First-principles data

Compound & System & Functional & Remark & E_B(O 1s) − ⟨E_B(O 1s, defect-free film)⟩ [eV] \\
\hline
InGaZnO₄ with an amorphous structure & O atom (of a hydroxyl; neighbours Ga at 1.86 Å (which has 5 O), In at 2.17 Å (6 O); H at 1.035 Å; 1.03 Å from the defect) at interstitial H (charge +1; as a hydroxyl; nearest metals Ga at 2.3 Å, Zn at 2.6 Å, In at 2.8 Å, In at 2.9 Å and In at 3.0 Å) & HSE06 ΔSCF on r²SCAN geometries & a learned potential made the glass; includes a lasting rearrangement of the glass; without the cell's charged background, about 0.2 eV higher per unit of positive charge & 0.58 \\